Calculated properties

At the r²SCAN, initial state alone level, V14SiCH3Se28 [P3, No. 143] (element: Se) shows an average Se 3d5/2 binding energy in the initial-state approximation of 53.22 eV and a site-to-site spread (max − min) of Se 3d5/2 binding energies in the initial-state approximation of 0.64 eV.